Simulation summary

Compound  Space group  Theory  Bulk modulus B0 [GPa]
AgSO4  C2/c  r2SCAN  24
Rb₁₇Sc₃In₁₆Hf₂O₄₀  Pm, #6  r2SCAN  90
Cd₂Be₅Te₇  I4̄m2, #119  r2SCAN+rVV10  55
CaCoRuSi₂  I4̄m2, #119  r2SCAN  122
BaLa₂O₄  P2₁/m, #11  r2SCAN  58
Mn₃AlN  Pm3̄m, #221  r2SCAN+rVV10  137
DyAl3C3  R3m  r2SCAN+rVV10  167
Cd₄Se₃S  I4̄2m, #121  r2SCAN  54
LiCuHgHfO₄  P2/c, #13  r2SCAN  71
AgAl₃As₂Te₂  P4̄m2, #115  r2SCAN+rVV10  62
BaSr₃Ni₄  P3m1, #156  r2SCAN  26
Y5GaS4  Cmcm  PBEsol  97
Sn₂WO₅  P2₁/c, #14  r2SCAN+rVV10  33
Sr₃LaAl₈  Pmm2, #25  r2SCAN  51
silver tetrachloropalladate (Ag₂PdCl₄)  P4/ncc, #130  r2SCAN  28
Nb₄N₅  I4/m, #87  r2SCAN  290
TaVO₅  Pnma, #62  r2SCAN+rVV10  118
Zr2Co3Sn2  Pn-3m  r2SCAN  138
distrontium cuprate (Sr₂CuO₃)  Immm, #71  r2SCAN+U  108
vanadium monosulfide (VS)  Pmmn, #59  r2SCAN+rVV10  95
IrVO₄  P2₁, #4  r2SCAN+U  244
cadmium pyroniobate (Cd₂Nb₂O₇)  Fd3̄m, #227  r2SCAN  165
LaAcB4C2  R-3m  r2SCAN  135
NaLaHf₂S₆  C2/m, #12  r2SCAN  28